ZrNb4Mn5 in P4/mmm, (101) surface, 6.0 Å film; hybrid DFT (HSE06); work function φ: 3.7 eV
CaCuBi, (110) film, about 9 Å thick, with Sr for the outermost Ca; PBEsol+D3(BJ); work function φ: 2.7 eV
Ir2Co, (110) film, about 9 Å thick ({100} on the underlying cubic axes), with Rh for the outermost Co; MGGAC (remark: doubtful); work function φ: 5.4 eV
LaRu2SiAs in I4mm, (100) face, 12.6 Å film; r2SCAN+SOC; work function φ: 4.0 eV